Simulation summary

ωB97M-V//ωB97X-D3(BJ) gives the gas-phase fragmentation of GeHCl⁺ to Cl⁺ and neutral GeH (remark: not checked against measurements) a dissociation energy at 0 K of 7.65 eV.

ωB97M(2) with measured sublimation enthalpies and rev-vdW-DF2's formation energy of the solid predicts that the reaction Pt(CH3)2(cod)(g) + SiCl4(g) → PtSi(s) + 2 CH2CHCCH(g) + 2 CH3(g) + 4 HCl(g) (cod: 1,5-cyclooctadiene) (remark: the same calculation in ωB97M-V missed its lab check) has a reaction enthalpy at 298 K of 9.73 eV.

DD-PBE0 predicts that nitrogen substituting for oxygen in amorphous indium gallium zinc oxide (In:Ga:Zn = 1:2:1) (in place of an O atom that had three Ga neighbors at 1.82, 1.85 and 2.09 Å, Fermi level at the bottom of the conduction band, with 1/2 N2 and 1/2 O2 as references) (remark: a learned potential made the glass; not checked against measurements, and a related check on crystals missed; a single hole may be bound too weakly; one site in one model; includes a lasting rearrangement of the glass) has a formation energy (charge 0) of 4.38 eV.

ωB97X-D3(BJ) gives gaseous Hf(vinyl)4⁺ (doublet, rearranged, cation of: tetravinylhafnium) a zero-point energy of 4.608 eV.